First-principles data

According to r2SCAN, tungsten volume diffusion in crystalline fcc rhodium (remark: this method missed its lab check) has a Q = E_f + E_m (E_f = 0 if no defect must form) of 4.17 eV. At the PBEsol level, S diffusion in bulk fcc Au (remark: the same calculation in r2SCAN missed its lab check) shows a Q = E_f + E_m (E_f = 0 if no defect must form) of 0.90 eV. At the RPBE level, C diffusion along the Σ3(111)[1-10] symmetric tilt GB in bcc Mo (remark: the same calculation in r2SCAN missed its lab check) shows a diffusion activation energy along [1-10], including any defect formation of 1.87 eV, a diffusion activation energy along [11-2], including any defect formation of 1.91 eV, an activation energy difference relative to bulk diffusion, along the easiest direction of 0.63 eV and a Q_gb,min − Q_bulk + E_seg of -1.59 eV. According to RPBE, C migration along the fcc Ag Σ11 (113)[1-10] symmetric tilt GB (remark: the same calculation in r2SCAN missed its lab check) has a diffusion activation energy along [1-10], including any defect formation of 0.60 eV, a diffusion activation energy along [33-2], including any defect formation of 0.78 eV, an activation energy difference relative to bulk diffusion, along the easiest direction of -0.11 eV and a Q_gb,min − Q_bulk + E_seg of -0.29 eV. According to r2SCAN, C diffusion in bulk Cu (remark: this method missed its lab check) has a Q = E_f + E_m (E_f = 0 if no defect must form) of 1.16 eV. According to r2SCAN, Si self-diffusion along the Σ11 (113)[1-10] symmetric tilt grain boundary in diamond-cubic Si (Q = 0) (remark: not checked against measurements) has a diffusion activation energy along [1-10], including any defect formation of 2.90 eV and a diffusion activation energy along [33-2], including any defect formation of 2.96 eV. According to r2SCAN, N diffusion along the Ir(111)/Ta-terminated WC-type TaN(0001) coincidence interface (16:13 supercell match, relative rotation 13.9°, with the strain (2.7% and 2.7%) applied to TaN) (remark: this method missed its lab check; an idealized interface) has a diffusion activation energy along [-101], including any defect formation of 1.86 eV, a diffusion activation energy along [1-21], including any defect formation of 1.86 eV, an activation energy difference relative to bulk diffusion, along the easiest direction of -0.40 eV and a Q_gb,min − Q_bulk + E_seg of -3.49 eV. At the RPBE level, N diffusion along the coincidence interface of Mo(110) with N-terminated wurtzite AlN(000-1) (6:5 supercell match, relative rotation 19.5°, with the strain (1.4% and -0.6%) applied to AlN) (remark: the same calculation in r2SCAN missed its lab check; an idealized interface) shows a diffusion activation energy along [-111], including any defect formation of 1.78 eV, a diffusion activation energy along [1-12], including any defect formation of 1.84 eV, an activation energy difference relative to bulk diffusion, along the easiest direction of 1.10 eV and a Q_gb,min − Q_bulk + E_seg of -0.39 eV. According to PBEsol, Sn diffusion along the coincidence interface of Rh(111) with O-terminated α-quartz SiO2(0001) (matched at 13:4 surface cells, rotated by 13.9°, SiO2 strained by -1.5% and -1.5%) (remark: the same calculation in r2SCAN missed its lab check; an idealized interface) has a diffusion activation energy along [-101], including any defect formation of 2.73 eV and a diffusion activation energy along [1-21], including any defect formation of 2.73 eV. According to RPBE, interfacial diffusion of Ag at the Ru(0001)/TiN(111) coincidence interface with Ti-terminated TiN (16:13 supercell match, relative rotation 13.9°, with the strain (0.3% and 0.3%) applied to TiN) (remark: the same calculation in r2SCAN missed its lab check; an idealized interface) has a diffusion activation energy along [2-1-10], including any defect formation of 3.51 eV, a diffusion activation energy along [01-10], including any defect formation of 3.51 eV, an activation energy difference relative to bulk diffusion, along the easiest direction of -0.94 eV and a Q_gb,min − Q_bulk + E_seg of -1.66 eV. At the PBEsol level, Si diffusion along the coincidence interface of Cu(111) with bcc Ta(110) (14:10 coincidence cell, rotation angle 10.2°, Ta strained by 3.1% and -2.7%) (remark: the same calculation in r2SCAN missed its lab check; an idealized interface; may depend on the cell's width) shows a diffusion activation energy along [-101], including any defect formation of 1.52 eV, a diffusion activation energy along [1-21], including any defect formation of 1.52 eV, an activation energy difference relative to bulk diffusion, along the easiest direction of -0.35 eV and a Q_gb,min − Q_bulk + E_seg of -0.68 eV. According to r2SCAN, silver volume diffusion in crystalline fcc iridium (remark: this method missed its lab check) has a Q = E_f + E_m (E_f = 0 if no defect must form) of 4.04 eV.